DFT results

r2SCAN+rVV10 shifted to the HSE06 gap predicts that C26H22N4O2 [P-1] has a static index of refraction (electronic only) of 1.83, an optical dielectric constant of 3.35, a n at 589 nm of 1.89, a Δn (long-wavelength limit) of 0.406, a birefringence Δn at 589 nm of 0.461 and an Abbe value of 15.
r2SCAN shifted to the HSE06 gap gives diopside-type CaMgGe2O6 a static index of refraction (electronic only) of 1.75, an optical dielectric constant of 3.07, a n at 589 nm of 1.77, a Δn (long-wavelength limit) of 0.047, a birefringence Δn at 589 nm of 0.048 and an Abbe value of 51.
r2SCAN+rVV10 shifted to the HSE06 gap gives BaSrMgAsP [Cmc21] a static index of refraction (electronic only) of 2.74, an optical dielectric constant of 7.49, a n at 589 nm of 3.22, a Δn (long-wavelength limit) of 0.013, a birefringence Δn at 589 nm of 0.011 and a direct absorption edge (α = 1 μm⁻¹) of 1.95 eV.
r2SCAN shifted to the HSE06 gap predicts that Na6PdP2 [R-3m] has a static index of refraction (electronic only) of 2.79, an optical dielectric constant of 7.77, a n at 589 nm of 3.50, a Δn (long-wavelength limit) of 0.535, a birefringence Δn at 589 nm of 1.387 and a direct absorption edge (α = 1 μm⁻¹) of 1.27 eV.
r2SCAN shifted to the HSE06 gap predicts that CaHg2CdF8 [I-4m2] has a static index of refraction (electronic only) of 1.65, an optical dielectric constant of 2.71, a n at 589 nm of 1.67, a Δn (long-wavelength limit) of 0.003, a birefringence Δn at 589 nm of 0.003 and an Abbe value of 46.
r2SCAN+rVV10 shifted to the HSE06 gap predicts that C12H12Cl4N2Pd [P-1] has a static index of refraction (electronic only) of 1.99, an optical dielectric constant of 3.98, a n at 589 nm of 2.18, a Δn (long-wavelength limit) of 0.547, a birefringence Δn at 589 nm of 0.721 and a direct absorption edge (α = 1 μm⁻¹) of 2.40 eV.
r2SCAN+rVV10 shifted to the HSE06 gap gives Fr2KEuBr6 [Fm-3m] a static index of refraction (electronic only) of 1.76, an optical dielectric constant of 3.10, a n at 589 nm of 1.44, a direct absorption edge (α = 1 μm⁻¹) of 1.82 eV, a calculated excess of the optical onset over the energy gap of 0.08 eV and a direct absorption edge (α = 10 μm⁻¹) of 1.99 eV.
r2SCAN+U shifted to the HSE06 gap predicts that Sr2Fe2(PO4)3F2 [P-1] has a static index of refraction (electronic only) of 2.75, an optical dielectric constant of 7.55, a n at 589 nm of 1.43, a Δn (long-wavelength limit) of 1.406, a birefringence Δn at 589 nm of 0.639 and a direct absorption edge (α = 1 μm⁻¹) of 0.75 eV.
r2SCAN shifted to the HSE06 gap gives TlSb(SO4)2 [P-3] a static index of refraction (electronic only) of 1.83, an optical dielectric constant of 3.35, a n at 589 nm of 1.87, a Δn (long-wavelength limit) of 0.031, a birefringence Δn at 589 nm of 0.030 and an Abbe value of 30.
r2SCAN+U shifted to the HSE06 gap predicts that CaCo(AsO4)F [C2/c] has a static index of refraction (electronic only) of 1.76, an optical dielectric constant of 3.09, a n at 589 nm of 1.78, a Δn (long-wavelength limit) of 0.038, a birefringence Δn at 589 nm of 0.041 and an Abbe value of 47.
r2SCAN+rVV10 shifted to the HSE06 gap predicts that C19H12INO [P21] has a static index of refraction (electronic only) of 1.95, an optical dielectric constant of 3.81, a n at 589 nm of 2.06, a Δn (long-wavelength limit) of 0.047, a birefringence Δn at 589 nm of 0.058 and an Abbe value of 10.
r2SCAN shifted to the HSE06 gap predicts that K2CaPu3O12 [C2/m] has a static index of refraction (electronic only) of 2.12, an optical dielectric constant of 4.48, a n at 589 nm of 2.25, a Δn (long-wavelength limit) of 0.114, a birefringence Δn at 589 nm of 0.216 and a direct absorption edge (α = 1 μm⁻¹) of 2.64 eV.
r2SCAN shifted to the HSE06 gap predicts that Cr2OSe [P21/m] has a static index of refraction (electronic only) of 3.07, an optical dielectric constant of 9.43, a n at 589 nm of 3.99, a Δn (long-wavelength limit) of 0.187, a birefringence Δn at 589 nm of 0.776 and a direct absorption edge (α = 1 μm⁻¹) of 2.03 eV.
r2SCAN+rVV10 shifted to the HSE06 gap predicts that C5H3NI2 [Fmm2] has a static index of refraction (electronic only) of 1.96, an optical dielectric constant of 3.85, a n at 589 nm of 2.03, a Δn (long-wavelength limit) of 0.484, a birefringence Δn at 589 nm of 0.546 and an Abbe value of 20.
r2SCAN+rVV10 shifted to the HSE06 gap gives CsAuSiS3 [C2/m] a static index of refraction (electronic only) of 2.13, an optical dielectric constant of 4.53, a n at 589 nm of 2.21, a Δn (long-wavelength limit) of 0.239, a birefringence Δn at 589 nm of 0.276 and an Abbe value of 18.
r2SCAN+rVV10 shifted to the HSE06 gap predicts that LaInS3 [P21/m] has a static index of refraction (electronic only) of 2.45, an optical dielectric constant of 5.98, a n at 589 nm of 2.61, a Δn (long-wavelength limit) of 0.170, a birefringence Δn at 589 nm of 0.191 and an Abbe value of 11.
r2SCAN+rVV10 shifted to the HSE06 gap gives Cs3Ba2NpS6 [C2/m] a static index of refraction (electronic only) of 2.13, an optical dielectric constant of 4.55, a n at 589 nm of 2.33, a Δn (long-wavelength limit) of 0.060, a birefringence Δn at 589 nm of 0.090 and a direct absorption edge (α = 1 μm⁻¹) of 2.22 eV.
r2SCAN+rVV10 shifted to the HSE06 gap predicts that MnSbS2Cl [Pnma] has a static index of refraction (electronic only) of 2.77, an optical dielectric constant of 7.70, a n at 589 nm of 3.05, a Δn (long-wavelength limit) of 0.269, a birefringence Δn at 589 nm of 0.379 and a direct absorption edge (α = 1 μm⁻¹) of 2.84 eV.
r2SCAN+U shifted to the HSE06 gap predicts that usovite-type Ba2CaCuV2F14 has a static index of refraction (electronic only) of 1.56, an optical dielectric constant of 2.43, a n at 589 nm of 1.59, a Δn (long-wavelength limit) of 0.023, a birefringence Δn at 589 nm of 0.045 and an Abbe value of 21.
r2SCAN shifted to the HSE06 gap predicts that K2RuTe3O12 [R-3m] has a static index of refraction (electronic only) of 2.03, an optical dielectric constant of 4.13, a n at 589 nm of 2.16, a Δn (long-wavelength limit) of 0.174, a birefringence Δn at 589 nm of 0.289 and a direct absorption edge (α = 1 μm⁻¹) of 2.37 eV.
r2SCAN+rVV10 shifted to the HSE06 gap predicts that RbSi3As3 [Pbam] has a static index of refraction (electronic only) of 2.85, an optical dielectric constant of 8.11, a n at 589 nm of 3.24, a Δn (long-wavelength limit) of 0.293, a birefringence Δn at 589 nm of 0.410 and a direct absorption edge (α = 1 μm⁻¹) of 2.02 eV.
r2SCAN shifted to the HSE06 gap predicts that CuAuSe3S [P21/m] has a static index of refraction (electronic only) of 3.72, an optical dielectric constant of 13.8, a n at 589 nm of 4.56, a Δn (long-wavelength limit) of 0.651, a birefringence Δn at 589 nm of 2.087 and a direct absorption edge (α = 1 μm⁻¹) of 1.28 eV.
r2SCAN shifted to the HSE06 gap + SOC predicts that Pb2MgBr6 [C2/m] has a static index of refraction (electronic only) of 2.23, an optical dielectric constant of 4.96, a n at 589 nm of 2.35, a Δn (long-wavelength limit) of 0.052, a birefringence Δn at 589 nm of 0.066 and an Abbe value of 13.
r2SCAN shifted to the HSE06 gap gives K2Be5As4 [Cmcm] a static index of refraction (electronic only) of 2.92, an optical dielectric constant of 8.54, a n at 589 nm of 3.21, a Δn (long-wavelength limit) of 0.104, a birefringence Δn at 589 nm of 0.142 and a direct absorption edge (α = 1 μm⁻¹) of 2.87 eV.